Simulation summary

methylated a-SiO<sub>2</sub> (SiOCH model) with 2.8 Si-CH<sub>3</sub> and 1.4 OH per nm², reaction O-H* + Ru(EtCp)2 → O-Ru(EtCp)* + EtCpH (Ru(EtCp)2 = bis(ethylcyclopentadienyl)ruthenium) at a full inhibitor layer of 1,3-diisopropylimidazol-2-ylidene (bound by IiPr + H* → C9H17N2*; 0.7 per nm²), 1.45 nm² supercell, gas pressure 10 Pa by transition-state theory on rev-vdW-DF2//r²SCAN+rVV10 (remark: not checked against measurements; one patch of a glass that a learned potential made; the slab may have a lower form; with estimated vibrations) → Arrhenius activation energy for reaction from the adsorbed state (250 °C) 2.77 eV, log10 of the first-order rate constant for reaction of the adsorbed species, in s⁻¹, at 250 °C -13.5, lg(k<sub>rev</sub>/s⁻¹), T = 250 °C 7.9, Arrhenius activation energy for desorption of the gaseous product at 250 °C 1.25 eV, log10 k in s⁻¹ for the product desorption step at 250 °C 7.2, log10 of the reactive sticking probability at 250 °C -26.0